Calculated properties

Calculations on AlAg₃ [R3̄m, No. 166] with LDA yield a DOS near E_F (about ±0.2 eV) of 0.299 states/eV per atom.
With r²SCAN, we obtain for the (001) surface of Ni₂RhNb [Pmmn, No. 59] (t_film = 4.6 Å) a DOS near E_F (about ±0.2 eV) of 0.742 states/eV per atom.
Calculations on TiHf₂Te₆ [R3̄, No. 148] with HISS yield a DOS near E_F (about ±0.2 eV) of 0.086 states/eV per atom.
With HSE06, we obtain for the (010) surface of Rh₃Mn₂Ge [Cmmm, No. 65] (t_film = 19.2 Å) a DOS near E_F (about ±0.2 eV) of 0.244 states/eV per atom, a spin polarization around the Fermi energy of 5.74 % and a highest spin moment of any atom of 4.396 μ_B.
Calculations on a (110) slab of PdMoV₂ (thickness of about 11 Å, with substitution of the outermost Pd by Ni) with r²SCAN yield a DOS near E_F (about ±0.2 eV) of 1.055 states/eV per atom.
Calculations on Sn₂In₃PtY₃ [P6̄2m, No. 189] with PBEsol yield a DOS near E_F (about ±0.2 eV) of 0.589 states/eV per atom, an isotropic shear modulus μ (Hill approximation) of 31.74 GPa, an E_Hill of 83.29 GPa, a C11 of 101.5 GPa, a C12 of 64.81 GPa and a C13 of 49.94 GPa.
With MS-PBEl, we obtain for SrMgNiGa [R3m] a DOS near E_F (about ±0.2 eV) of 0.545 states/eV per atom and a ⟨v_F⟩ of 5.226 10⁵ m/s.
With rev-vdW-DF2, we obtain for the (100) surface of RhRuCaC₂ [I4̄m2, No. 119] (t_film = 14.8 Å) a DOS near E_F (about ±0.2 eV) of 0.370 states/eV per atom.
With r2SCAN+SOC, we obtain for the (110) surface of IrV₉ [C2/m, No. 12] (t_film = 7.9 Å) a DOS near E_F (about ±0.2 eV) of 1.263 states/eV per atom.
With r²SCAN, we obtain for the (10-10) surface of CuAuO2 [P63/mmc] (5.2 Å film) a DOS near E_F (about ±0.2 eV) of 0.388 states/eV per atom and a highest spin moment of any atom of 0.000 μ_B.
Calculations on the (112̄0) surface of AlInSc [P6̄m2, No. 187] (t_film = 11.6 Å) with N12 yield a DOS near E_F (about ±0.2 eV) of 0.597 states/eV per atom.
With r2SCAN+SOC, we obtain for the (110) surface of Rh₂Ir₃ [I4/mmm, No. 139] (t_film = 5.7 Å) a DOS near E_F (about ±0.2 eV) of 1.317 states/eV per atom.